With r2SCAN, we obtain for Sn at the B position (Sn_B) (site 1 of 2) in Ga3B4P7 (I-4m2, no. 119) (Sn doping level: 12.5%) a lattice parameter along the a axis of 3.522 Å, a length of lattice vector c of 35.95 Å, a mean dopant-site bond length (CN = 4) of 2.455 Å and a relative change in mean atomic volume of 5.855 %.

With MACE-MPA-0 (machine-learned potential), we obtain for S substituting for Cl in CuH3NCl (I213) (1 in 8) a substitution energy of 1.6 eV.

Calculations on the Ga3AlAs2Sb2(010) surface (Cm, no. 8) (4.2 Å thin film) with HSE06 yield an electron affinity (EA) of 3.5 eV.

Calculations on Sc2TiNbGe2 (P-4m2, no. 115) with r2SCAN yield an enthalpy of formation of -0.8 eV per atom.

With MACE-MPA-0 (machine-learned potential), we obtain for a neutral Li interstitial in beta-InSe (P63/mmc) (32-atom cell, Se-rich) (remark: doubtful: it includes the strain energy of another functional's geometry) an E_form of -1.3 eV.

With PBEsol, we obtain for MgPt5Zn4 (P4/mmm, no. 123) an elastic stiffness constant C33 of 224.0 GPa, an elastic stiffness constant C44 of 88.63 GPa, a VRH Poisson's ratio of 0.331, a longitudinal acoustic velocity (polycrystalline average) of 4.381 km s⁻¹, a polycrystalline shear wave velocity of 2.200 km s⁻¹ and an elastic Debye temperature θD of 303.2 K.

With PBEsol, we obtain for Sr2PdZn (R3m, no. 160) a wavenumber of the lowest-lying optical phonon at the Brillouin zone centre (negative if imaginary) of 72.73 cm-1.

With r2SCAN, we obtain for a (001) film of MgYPd (about 13 Å thick (on the ordered crystal's own axes), with Lu for the outermost Y) a calculated band gap of 0.0 eV.